When a nanosheet of GeSe4Sn is calculated with PBE, the ionization energy is 5.7 eV. We ran PBE on the (11-20) surface of GaAl2SbAs2 in P3m1 (8.4 Å film) and found that its ionization energy is 5.0 eV. We ran PBE on the HfO4Ti (100) surface in No. 5 (film 9.7 angstroms in thickness) and found that its ionization energy is 7.6 eV. We ran PBE0@PBE on the Al3GaO6 (11-20) surface in No. 148 (film 7.3 angstroms in thickness) and found that its ionization energy is 9.0 eV.